{"formula": "Sn3Zn3Cu6Se4S8(2 0 -1) surface", "sg": "Cm, #8", "case": "terminated by Zn3Sn3S6 over Cu6Se4S2, from the bulk band edges", "xc": "r²SCAN", "electron affinity [eV]": 5.04}
{"formula": "SnGe3Te4(1 1 0) surface", "sg": "Pmn2_1, #31", "case": "terminated by Te over Ge, from the bulk band edges", "xc": "r²SCAN+rVV10", "electron affinity [eV]": 3.94}